compound & space group & case & method & remark & result \\
\hline
Cd3 Mg1 Se1 Te3 & R3m, #160 & - & PET-OMAD-S (machine-learned potential) & without LO-TO splitting & highest zone-center phonon 250 cm-1 \\
Au6 In1 Sc8 Zn1 & C2/m, #12 & - & PET-OMAD-S (machine-learned potential) & - & volume 19 Å³/atom \\
C$_{10}$H$_{10}$I$_2$CdN$_6$O$_2$ & P$\bar{1}$, #2 & - & r2SCAN+D3(BJ) & doubtful & electron effective mass 4.80 m_e \\
Li2SiSe3 & Cmc21 & - & PBEsol & - & electron effective mass 0.53 m_e \\
Ga2Al4P3Sb3 & P-4m2 & -3.6% biaxial strain in the (001) plane, other dimensions held & HSE12s & - & computed smallest direct gap 1.065 eV; hole mass (harmonic mean over directions) 0.231 m_e \\
hexagonal Be$_3$N$_2$ & - & +3% biaxial strain in the (0001) plane & PBEsol & - & hole mass (harmonic mean over directions) 0.777 m_e; energy relative to the unstrained cell 19.68 meV/atom; mean in-plane stress, positive in tension 14.99 GPa \\
Co1 Ir1 Ru4 & P3m1, #156 & -2.4% uniaxial strain along [11-20] & vdW-DF2 & - & density of states within about 0.2 eV of the Fermi level 0.912 states/eV per atom; spin polarisation near the Fermi level -2.86 %; largest spin moment on one atom 1.248 μB \\
Ge2 Mo1 Zr2 & P4/mbm, #127 & +3% biaxial strain in the (100) plane & MACE-MPA-0 (machine-learned potential) & - & energy relative to the unstrained cell 5.406 meV/atom; mean in-plane stress, positive in tension 4.166 GPa \\
TiRuCoAl & Pmmm & - & r2SCAN & - & density of states within about 0.2 eV of the Fermi level 0.124 states/eV per atom; shear modulus (Hill average) 128.8 GPa; Young's modulus (Hill average) 322.0 GPa; Poisson's ratio (Hill average) 0.250; longitudinal speed of sound in a polycrystal 7.170 km/s; transverse speed of sound in a polycrystal 4.141 km/s \\
B2 Co1 Fe1 & Amm2, #38 & - & r2SCAN & doubtful & density of states within about 0.4 eV of the Fermi level 0.447 states/eV per atom; spin polarisation near the Fermi level 6.69 %; largest spin moment on one atom 1.266 μB \\
Hf2 S5 Se1 Ti1 & Cm, #8 & - & M05-2X & - & computed band gap 3.5 eV \\
In2 S2 Sc1 Si1 & C2/c, #15 & at 1 GPa & PET-OMat-S (machine-learned potential) & - & volume 22 Å³/atom \\
O4 Ta1 Ti1 & P2/c, #13 & - & PBEsol & - & volume 11 Å³/atom \\
Al1 B2 Fe2 & Cmmm, #65 & +2.4% biaxial strain in the (001) plane & CHGNet 0.3.0 (machine-learned potential) & - & energy relative to the unstrained cell 6.843 meV/atom; mean in-plane stress, positive in tension 4.759 GPa \\
In3 Sb2 Te1 & P6$_3$/mmc, #194 & - & r2SCAN & - & density 6.843 g/cm³; mean distance to the nearest neighbour 3.047 Å; lattice constant a 4.301 Å; lattice constant c 21.68 Å; mean distance from the In site to its 6 nearest neighbours 3.072 Å \\
VOCl2 & C2/m & on the lattice of NbOCl2 & HSE06 & - & largest spin moment on one atom 1.137 μB \\
NbN & Fm-3m & at 1.5 GPa & HSE06 & doubtful & density of states within about 0.2 eV of the Fermi level 0.378 states/eV per atom \\
As3 Li4 P1 Sr4 & Pm, #6 & at 2 GPa & HSE03 & - & computed smallest direct gap 1.497 eV \\
Cu3BiTe4 & I-42m & - & MACE-MPA-0 (machine-learned potential) & - & volume 29 Å³/atom \\
half-Heusler TiPtGe & F-43m & +1.5% uniaxial strain along [110] & LDA & - & hole mass (harmonic mean over directions) 0.658 m_e; energy relative to the unstrained cell 2.174 meV/atom; uniaxial stress, positive in tension 2.813 GPa \\
Hf2 S5 Se1 Sn1 & P3m1, #156 & - & rev-vdW-DF2 & - & volume 23 Å³/atom \\
C$_2$H$_{10}$BN & P2$_1$/c, #14 & - & HSE06+BSE & - & binding energy of the lowest direct exciton 1.726 eV; energy of the lowest bright exciton 6.078 eV; refractive index at 589 nm with excitons 1.637 \\
Ba4 Bi4 Ge1 Sn1 & Cm, #8 & +2.4% biaxial strain in the (010) plane, other dimensions held & r2SCAN & - & computed band gap 0.0 eV \\
C2 Eu1 & C2/c, #15 & - & r2SCAN & - & longitudinal speed of sound in a polycrystal 3.962 km/s; transverse speed of sound in a polycrystal 2.221 km/s; elastic Debye temperature 286.5 K \\